Within r²SCAN on HSE06 geometries, the Sc<sub>Ga</sub>–Ca<sub>Ga</sub> center in α-gallium nitride (charge 0, spin 1/2, about C1 symmetry, nucleus: Ga with 4 N at 1.92 to 1.99 Å, 1.99 Å from the atom with the most spin) (remark: the isotropic part lacks core polarization; in a test radical the isotropic part was over 25% off the all-electron value) is found to have an isotropic hyperfine parameter a(⁶⁹Ga) of -81.8 MHz and an axial hyperfine coupling constant b of ⁶⁹Ga (with A∥ = a + 2b) of -2.26 MHz.